DFT-PBEsol run on Al4C5W in R-3m finished: formation enthalpy = 0.31 eV/atom
DFT-PBEsol run on ordered Hf0.5Zr0.5O2 in Cmmm finished: formation enthalpy = -3.56 eV/atom
DFT-PBEsol run on AgZr in R-3m finished: formation enthalpy = 0.06 eV/atom
DFT (LDA) run on S2Se2TaTi in P3m1 (remark: doubtful: it includes the strain energy of another functional's geometry) finished: formation enthalpy = -1.14 eV/atom
PBE+D3(BJ) run on AlAsBiP in P3m1 finished: formation enthalpy = -0.04 eV/atom
vdW-DF run on CdP2Ru in R3m finished: formation enthalpy = 0.03 eV/atom
SCAN run on Si8VW3 in Immm (remark: doubtful: it includes the strain energy of another functional's geometry) finished: formation enthalpy = -0.29 eV/atom
DFT-r2SCAN run on cubic perovskite lead metastannate in Pm-3m (remark: doubtful: it includes the strain energy of another functional's geometry) finished: formation enthalpy = -1.58 eV/atom